Calculated properties

compound & system & method & remark & Φ_bare [eV] \\
\hline
clean Ta-terminated θ-TaN(0001) & ordered monolayer of the phosphonic acid C8H19O3P (R-PO(OH)2 → RPO3H* + ½ H2, R = octyl), 3.36 molecules per nm², 1 per cell & optB88-vdW on rev-vdW-DF2 geometries & not checked against measurements; noisy by about 0.05 eV & 5.26 \\
bare NiAl(110) & ordered monolayer of the thiol C6HF5S (R-SH → RS* + ½ H2, R = pentafluorophenyl), 4.33 molecules per nm², 2 per cell & optB88-vdW on rev-vdW-DF2 geometries & not checked against measurements; noisy by about 0.05 eV & 4.88 \\
bare Cu(100) substrate & ordered monolayer of the carboxylic acid C7HF5O2 (R-COOH → RCOO* + ½ H2, R = pentafluorophenyl), 3.16 molecules per nm², 2 per cell & optB88-vdW on rev-vdW-DF2 geometries & not checked against measurements; noisy by about 0.05 eV & 4.82 \\
bare Al(111) & ordered monolayer of the carboxylic acid C12H24O3 (R-COOH → RCOO* + ½ H2, R = 11-hydroxyundecyl), 4.15 molecules per nm², 2 per cell & BEEF-vdW on rev-vdW-DF2 geometries & not checked against measurements & 4.27 \\
bare Rh(111) substrate & ordered monolayer of the alkyne C20H38 (R-C≡CH → RCC* + ½ H2, R = octadecyl), 4.6 molecules per nm², 2 per cell & optB88-vdW on rev-vdW-DF2 geometries & not checked against measurements; noisy by about 0.05 eV & 5.46 \\
bare Re(0001) & ordered monolayer of the amine C12H27N (R-NH2 → RNH2*, R = dodecyl), 3.81 molecules per nm², 1 per cell & optB88-vdW on rev-vdW-DF2 geometries & not checked against measurements; noisy by about 0.05 eV & 5.26 \\
bare Pd(111) substrate & ordered monolayer of the phosphonic acid C10H6F17O3P (R-PO(OH)2 → RPO3H* + ½ H2, R = 1H,1H,2H,2H-perfluorodecyl), 2.54 molecules per nm², 1 per cell & rev-vdW-DF2 & not checked against measurements; r2SCAN+rVV10's magnetism here may be an artefact & 5.58 \\
bare Nb(110) & ordered monolayer of the carboxylic acid C7H6O2 (R-COOH → RCOO* + ½ H2, R = phenyl), 3.72 molecules per nm², 2 per cell & rev-vdW-DF2 & not checked against measurements & 4.69 \\
clean tetragonal W2N(001) with the β-Mo2N structure & ordered monolayer of the thiol C8H18S (R-SH → RS* + ½ H2, R = octyl), 5.46 molecules per nm², 1 per cell & rev-vdW-DF2 & not checked against measurements & 4.23 \\
bare Ni(111) substrate & ordered monolayer of the thiol C6H6S (R-SH → RS* + ½ H2, R = phenyl), 3.21 molecules per nm², 1 per cell & optB88-vdW on rev-vdW-DF2 geometries & not checked against measurements; noisy by about 0.05 eV & 5.38 \\
bare Ta(110) & ordered monolayer of the carboxylic acid C12H22O2 (R-COOH → RCOO* + ½ H2, R = undec-10-enyl), 3.72 molecules per nm², 2 per cell & r2SCAN+rVV10 on rev-vdW-DF2 geometries & not checked against measurements & 5.01 \\
bare Pt(111) substrate & ordered monolayer of the thiol C7H8S (R-SH → RS* + ½ H2, R = benzyl), 4.28 molecules per nm², 2 per cell & optB88-vdW on rev-vdW-DF2 geometries & not checked against measurements; noisy by about 0.05 eV & 5.99 \\
bare Ag(111) substrate & ordered monolayer of the thiol C6HF5S (R-SH → RS* + ½ H2, R = pentafluorophenyl), 2.78 molecules per nm², 1 per cell & rev-vdW-DF2 & not checked against measurements & 4.77 \\
bare β-Mo2N(001) & ordered monolayer of the carboxylic acid C19H38O2 (R-COOH → RCOO* + ½ H2, R = octadecyl), 3.69 molecules per nm², 2 per cell & rev-vdW-DF2 & not checked against measurements; r2SCAN+rVV10's magnetism here may be an artefact & 4.13 \\
adsorbate-free TiC(100) & ordered monolayer of the phosphonic acid C12H27O3P (R-PO(OH)2 → RPO3H* + ½ H2, R = dodecyl), 3.57 molecules per nm², 1 per cell & optB88-vdW on rev-vdW-DF2 geometries & not checked against measurements; noisy by about 0.05 eV & 4.71 \\